First-principles data

Formula; Symmetry; System; Method; Remark; Result
clean a-InGaZnO4 slab; -; "surface Zn atom (bonded to 3 O, and to Cl of the adsorbate; 1.5 Å below the adsorbate-free surface's top heavy atom) beside intact adsorbed Cl2, coverage 0.86 per nm²"; HSE06 ΔSCF on r²SCAN+rVV10 geometries; "its lab check passed, but had no case like this; one small patch, and a learned potential made the glass; partly dissociated, with a bond stretched by over 18%; at best metastable, as a reacted form is lower"; Zn 2p3/2 relative binding energy (substrate line set to zero) 0.35 eV
α-quartz SiO2(0001) with a geminal silanol density of 9.7 nm⁻²; -; Hf atom (bonded to 4 Cl, and to 2 O of the surface) of intact adsorbed HfCl4, coverage 0.70 per nm²; r²SCAN ΔSCF on r²SCAN+rVV10 geometries; "its lab check passed, but had no case like this; its calibration, in a metal, may not carry over; less sure for a transition metal in a compound"; EB(Hf 4f7/2) (adsorbate-free surface E_vac = 0, calibrated to one experimental line) 22.90 eV
an isolated pair of neutral Co and Y atoms; -; lowest electronic state found, classical scattering by the repulsive part of the potential, by centre-of-mass energy; scalar-relativistic ωB97M-V; not checked against measurements; "transport cross section at 100 eV 3.57 Å²; transport cross section at 300 eV 2.33 Å²; transport cross section at 1000 eV 1.35 Å²; transport cross section at 3000 eV 0.701 Å²"
In-Ga-Zn oxide (amorphous, 5:1:3 metal atomic ratio); -; "O atom (of a hydroxyl; neighbours Ga at 1.96 Å (which has 4 O), In at 2.27 Å (6 O), In at 2.30 Å (6 O); H at 1.001 Å; 1.0 Å from the defect) at interstitial H (charge +1; as a hydroxyl; nearest metals Zn at 2.4 Å, In at 2.6 Å, Ga at 2.6 Å, In at 2.8 Å and In at 3.1 Å)"; r2SCAN; "not checked against measurements; a learned potential made the glass; without the cell's charged background, about 0.2 eV higher per unit of positive charge; with the core hole its sign may differ"; "initial-state chemical shift of the O 1s binding energy from its mean in the defect-free film 1.02 eV; initial-state O 1s core-level binding energy shift relative to the same atom in the defect-free structure 1.05 eV"
aqueous species GeHF2–GeH3; -; before any attack on the bond shown by the dash; B3LYP-D4/C-PCM; -; Ge–Ge(leaving group) distance 2.443 Å
polar orthorhombic (Pca21) Hf0.5Zr0.5O2 with Y on 6.25% of the cation sites and compensating vacancies on 1.56% of the O sites; -; (001) film at 0% biaxial strain, one quasi-random Hf15Zr15Y2O63 cell, single domain, axis 1 the long one and 3 along the polarization as counted from fluorite; PBEsol; not checked against measurements; "C11 360 GPa; C22 372 GPa; C33 367 GPa; C23 126 GPa; C13 116 GPa; C12 146 GPa"
amorphous In-Ga-Zn oxide (In:Ga:Zn = 5:1:6); -; "O atom (bonded to 1 In, 1 Ga and 2 Zn; 3.08 Å from the defect) at interstitial H (charge +1; as a hydroxyl; nearest metals Zn at 2.6 Å, Zn at 2.6 Å, In at 2.6 Å, Zn at 2.8 Å and Zn at 2.8 Å)"; LAK on r²SCAN geometries; "such values missed their lab check; a learned potential made the glass; includes a lasting rearrangement of the glass"; oxygen-17 quadrupolar coupling C_Q -2.23 MHz
CO2 adsorbed on N-terminated ε-TaN(10-11); -; -; rev-vdW-DF2; this method missed its lab check on binding energies; "ΔG of adsorption at 200 °C and a pressure of 10 Pa, harmonic adsorbate model -1.37 eV; ΔG of adsorption at 300 °C and a pressure of 10 Pa, harmonic adsorbate model -1.11 eV; ΔG of adsorption at 400 °C and a pressure of 10 Pa, harmonic adsorbate model -0.86 eV"
gas-phase reaction TeMe2 + NH3 → TeMe(NH2) + CH4; -; -; transition-state theory on ωB97M(2)//PBE0-D3(BJ); "not checked against measurements; the barrier from the reactants' complex may be much higher"; "log10(k′/s⁻¹), with k′ the pseudo-first-order rate constant at 100 Pa co-reactant and 200 °C -29.2; log10(k′/s⁻¹), with k′ the pseudo-first-order rate constant at 100 Pa co-reactant and 300 °C -23.6; log10(k′/s⁻¹), with k′ the pseudo-first-order rate constant at 100 Pa co-reactant and 400 °C -19.6"
CH3 adsorbed on Al/Rh-terminated RhAl(110) precovered with 7.9 CH3 per nm²; -; 1.01 nm² cell; rev-vdW-DF2; -; "q_Bader(ads) -0.35 e; ΔΦ (after minus before adsorption) -0.35 eV; highest harmonic wavenumber of the adsorbate 3049 cm^-1"
the gas-phase dissociation GaMe2(AsH3) → GaMe2 + AsH3; -; -; ωB97M-V//ωB97X-D3(BJ); not checked against measurements; bond dissociation energy D_0 0.15 eV
gas-phase reaction AlH2(NEt2) → AlH(NEt2) + H; -; -; CCSD(T)//PBE0-D3(BJ); not checked against measurements; bond dissociation enthalpy at 298 K 360.6 kJ/mol
isolated system of one neutral silicon atom and one neutral cesium atom; -; lowest electronic state found, relative to the separate atoms; scalar-relativistic PBE0; not checked against measurements; "pair interaction energy at an interatomic distance of 0.25 Å 8082.7 eV; pair interaction energy at an interatomic distance of 0.3 Å 5390.6 eV; pair interaction energy at an interatomic distance of 0.35 Å 3694.3 eV; pair interaction energy at an interatomic distance of 0.4 Å 2592.4 eV; pair interaction energy at an interatomic distance of 0.45 Å 1880.0 eV; pair interaction energy at an interatomic distance of 0.5 Å 1407.7 eV"
Al–Ga co-doped polar o-phase ZrO2 (Pca2_1) with Al on 3.12% and Ga on 3.12% of cation sites, compensated by vacancies on 1.56% of O sites; -; stress-free, one quasi-random Zr30AlGaO63 cell, single domain, axis 1 the long one and 3 along the polarization as counted from fluorite; LDA; not checked against measurements; "C44 63 GPa; C55 55 GPa; C66 101 GPa"
O_i near the a-Al2O3/a-InGaZnO4 interface; -; 0.8 Å into the amorphous InGaZnO4 from interface 1, bonded to 1 O at charge +2, bonded to 1 Al + 1 Ga + 1 Zn at charge -2; HSE06; "one site in one model; shallow levels aren't counted; includes a wider rearrangement of the stack; the defect moves or rebonds away from this site"; "thermodynamically stable charge state with EF at the valence band maximum of amorphous InGaZnO4 2 e; thermodynamically stable charge state for EF at the a-InGaZnO4 CBM -2 e"
m-HfO2; -; point defect C(O), charge +1, spin 1/2, on the O site with 3 Hf at a mean 2.08 Å, about C1 symmetry, nucleus: Hf with 7 O at 2.05 to 2.24 Å, 3.03 Å from the atom with the most spin; HSE06; -; "net spin within the atom's Voronoi cell 0.008 electrons; atomic d spin population ρd (PAW sphere) 0.007 electrons"
gas-phase reaction ZrCl4 + NH3 → ZrCl3(NH2) + HCl; -; -; transition-state theory on ωB97M(2)//PBE0-D3(BJ); "not checked against measurements; the saddle lies below the separated products; the barrier from the reactants' complex may be much higher"; "log10(k′/s⁻¹), with k′ the pseudo-first-order rate constant at 100 Pa co-reactant and 200 °C -5.0; log10(k′/s⁻¹), with k′ the pseudo-first-order rate constant at 100 Pa co-reactant and 300 °C -3.5; log10(k′/s⁻¹), with k′ the pseudo-first-order rate constant at 100 Pa co-reactant and 400 °C -2.5"
amorphous In-Zn oxide (In:Zn = 1:1); -; "O atom (bonded to 1 In and 2 Zn; to 2 In and 3 Zn without the defect; 1.60 Å from the defect) at interstitial H (charge -1; as a hydroxyl; nearest metals Zn at 2.3 Å, In at 2.5 Å, In at 2.6 Å, In at 2.8 Å and In at 2.8 Å)"; r2SCAN; "such values missed their lab check; a learned potential made the glass; metals trap two of the electrons, and in HSE06 such forms are almost never as stable as charge +1; includes a lasting rearrangement of the glass; the sign means little, as η is near 1"; "oxygen-17 quadrupolar coupling C_Q -4.18 MHz; quadrupolar asymmetry parameter ηQ 0.92"
CH3NCH2 adsorbed on Si-terminated CoSi2(111); -; -; optB88-vdW//rev-vdW-DF2; the same calculation in rev-vdW-DF2 missed its lab check; "adsorption energy, with more negative values meaning stronger binding -1.47 eV; formation energy relative to CH4(g), NH3(g) and H2(g) 1.58 eV"
Si(111):H (one H per top Si atom) after 7.8 nm⁻² of the H is displaced by I; -; 1.15 nm² cell; r²SCAN+rVV10; this method missed its lab check on level shifts; "VBM position of the slab on the absolute vacuum scale -4.70 eV; conduction band minimum of the slab relative to vacuum -3.99 eV"
clean Mo(110); -; "MoCl5 adsorbed on a full inhibitor layer of 3-hexyne (bound by hexyne → C6H9* + ½ H2; 3.3 per nm²), 1.54 nm² cell"; rev-vdW-DF2//r²SCAN+rVV10; "not checked against measurements; the adsorbed precursor is ionized, so this holds only at about one per cell"; molecular adsorption energy (negative if bound) -1.29 eV
erbium-doped wurtzite GaN (25% of cation sites); -; stress-free, one quasi-random Ga36Er12N48 cell, single domain; LDA; not checked against measurements; "e33 piezoelectric coefficient 1.64 C m⁻²; e31 piezoelectric coefficient -0.62 C m⁻²; e15 piezoelectric coefficient -0.33 C m⁻²; e31,f -1.41 C m⁻²"
zincblende BP; -; point defect Ta(B), charge +2, Ta relaxed off the site, no free-carrier scattering, 1e20 defects/cm³; r²SCAN + T-matrix and Boltzmann transport; this method missed its lab check on dopants that give free carriers; "mean phonon-defect scattering rate at 1.5 THz (force-constant perturbation only) 0.11 ns⁻¹; mean phonon-defect scattering rate at 2 THz (force-constant perturbation only) 0.36 ns⁻¹; mean phonon-defect scattering rate at 3 THz (force-constant perturbation only) 1.9 ns⁻¹; mean phonon-defect scattering rate at 4 THz (force-constant perturbation only) 6.9 ns⁻¹; mean phonon-defect scattering rate at 6 THz (force-constant perturbation only) 74 ns⁻¹; mean phonon-defect scattering rate at 8 THz (force-constant perturbation only) 160 ns⁻¹"
N(CH3)2 adsorbed on Si-terminated C54-TiSi2(111) precovered with 17.6 Si per nm²; -; 1.36 nm² cell; rev-vdW-DF2; "the surface itself rearranges; the layer rearranges into a lower form than its reference; the layer has a lower arrangement that the search missed; the search may have missed a lower arrangement of the layer"; "q_Bader(ads) -0.74 e; ΔΦ (after minus before adsorption) -0.23 eV; highest harmonic wavenumber of the adsorbate 2999 cm^-1"
YTe3; Cmcm; r2SCAN structure, axes a < c < b; r²SCAN + SOC; without dispersion, so weakly bound layers or chains may lie too far apart; "Sharvin conductance per unit area through the (001) plane 0.478 ×10¹⁵ S/m²; Sharvin conductance per unit area through the (100) plane 0.479 ×10¹⁵ S/m²; Sharvin conductance per unit area through the (010) plane 0.0156 ×10¹⁵ S/m²; Sharvin conductance per unit area through the (110) plane 0.472 ×10¹⁵ S/m²; Sharvin conductance per unit area through the (101) plane 0.400 ×10¹⁵ S/m²; Sharvin conductance per unit area through the (011) plane 0.472 ×10¹⁵ S/m²"
gaseous P(OH); -; name: hydroxophosphorus; ωB97M-V without VV10//ωB97X-D3(BJ); -; permanent dipole moment 1.55 D
gas-phase ion-pair formation e⁻ + AlMe2Br → AlMeBr⁺ + CH3⁻ + e⁻; -; -; B2GP-PLYP-D3(BJ)//ωB97X-D3(BJ); not checked against measurements; thermochemical threshold Eth(0 K) 10.29 eV
MgO; Fm-3m; interstitial C, in the lowest form on its migration path; PBEsol; not checked against measurements; V_rel (q = 0) 17.9 Å³
a-InZnO (In:Zn = 1:3); -; O atom (bonded to 1 In and 3 Zn at 1.89 to 2.21 Å), defect-free, quenched sample 2; LAK on r²SCAN geometries; "such values missed their lab check; a learned potential made the glass"; oxygen-17 quadrupolar coupling C_Q 3.20 MHz
amorphous MoO3, OH coverage 4.1 nm⁻² (native MoOx model); -; inhibitor layer of pyridine (bound by pyridine → C5H4N* + H*), 1.46 nm² cell; optB88-vdW//r²SCAN+rVV10; "r2SCAN+rVV10 missed its lab check on layers' densities and losses; its electronic state is in doubt; one patch of a glass that a learned potential made; sensitive to the site; some protons have moved; this layer may not form"; "incremental reaction energy per molecule from 0 to 0.7 molecules per nm² -1.77 eV; incremental reaction energy per molecule from 0.7 to 1.4 molecules per nm² -1.10 eV"
SiCl2I2 on Co/Si-terminated CoSi(100); -; -; optB88-vdW//rev-vdW-DF2; "the same calculation in rev-vdW-DF2 missed its lab check; an adsorbed state has a lower form, perhaps behind a barrier"; "adsorption energy, with more negative values meaning stronger binding -1.49 eV; formation energy relative to HCl(g), SiH4(g), HI(g) and H2(g) -4.44 eV"
bare Ir(111); -; reacted SiH2 (split into SiH (on Ir) and H (on Ir)), coverage 0.98 per nm²; r²SCAN on r²SCAN+rVV10 geometries; other products may be lower; Φ_(surface+adsorbate) 5.15 eV